Simulation summary

Within r²SCAN+rVV10, the band of the antisymmetric Si-O stretch of O bonded to C and Si (one mode per cell) at the reacting site after the step N-H* + SiPh(OMe)3 → N-SiPh(OMe)2* + MeOH on β-Si3N4(0001) with 6.0 NH2/nm² and 6.0 NH/nm² (1.5 nm² cell) (remark: not checked against measurements; the product may have lower forms) is found to have an infrared intensity I⊥ (per cell, field perpendicular to the surface plane) of 16 km/mol. Within r²SCAN, a Ga atom (bonded to 4 O; 3.28 Å from the defect) at interstitial H (charge -1; as H on metal; nearest metals Ga at 1.5 Å, Zn at 2.0 Å, Ga at 3.0 Å, Ga at 3.3 Å and Ga at 3.3 Å) in amorphous Ga-Zn oxide (Ga:Zn = 5:1) (remark: not checked against measurements; a learned potential made the glass; usually not the lowest form at this charge; includes a lasting rearrangement of the glass; without the cell's charged background, about 0.2 eV higher per unit of positive charge; with the core hole its sign may differ) is found to have a Ga 1s binding energy shift in the initial-state approximation, relative to the Ga mean in the pristine film of -0.18 eV and a change in the atom's initial-state Ga 1s binding energy on introducing the defect of 0.17 eV.